- UAl3 (space group P6_3/mmc): r2SCAN, from the Fermi surface mean plasma frequency 2.51 eV
- Cs3VMo2(SO4)6 (space group P-3), gap: HSE06, wavelength: 589, thickness: 500: r2SCAN+U with independent particles and HSE06's gap, where absorption reaches 1 per μm (remark: 0.62 eV above the gap) photon energy at α = 1 × 10⁴ cm⁻¹ 2.95 eV
- CsGe4Nb16Te16 (space group P4/m): r2SCAN+rVV10 rigidity modulus 13 GPa, Young's modulus (Y) 34 GPa
- Cs16Ag7Bi8InBr48 (space group R-3): HSEsol formation enthalpy -1.25 eV per atom